At the PET-MAD-S 1.6 (machine-learned potential) level, InGeSb (space group Cm) shows a Debye temperature derived from elastic moduli of 185.9 K.
According to HSE, CdSbSe₂Cl (space group C2/m, monoclinic) (on the lattice of CdSbS2Cl) has a Debye temperature derived from elastic moduli of 210.2 K.
According to GGA-PBEsol, RhPt₃Nb₄ (space group Pmmm, orthorhombic) has a Debye temperature derived from elastic moduli of 398.0 K.
According to GGA-PBEsol, PtSi (space group P6₃/mmc, hexagonal) has a Debye temperature derived from elastic moduli of 296.7 K.
According to r²SCAN, AlNi (space group R-3m, rhombohedral) has a Debye temperature derived from elastic moduli of 500.4 K.
At the r²SCAN level, Al₂Ga₂PSb₃ (space group C2, monoclinic) (on the lattice of Ga2Al2AsSb3) shows a Debye temperature derived from elastic moduli of 313.3 K.
At the GGA-PBEsol level, Cu₃FrS₂ (space group P-3m1, trigonal) shows a Debye temperature derived from elastic moduli of 153.9 K.
According to GGA-PBEsol, Hf₃PAs (space group Cmcm, orthorhombic) has a Debye temperature derived from elastic moduli of 260.6 K.
At the r²SCAN level, AlIn₃ScN₅ (space group R3m, rhombohedral) shows a Debye temperature derived from elastic moduli of 437.9 K.
According to GGA-PBEsol, NaRbPo (space group P4/nmm, tetragonal) has a Debye temperature derived from elastic moduli of 128.8 K.
According to GGA-PBEsol, NiPtHf₂Ge₂ (space group R3m, rhombohedral) has a Debye temperature derived from elastic moduli of 320.3 K.
According to r²SCAN, NbMg₂N₃ (space group C2/c, monoclinic) has a Debye temperature derived from elastic moduli of 617.7 K.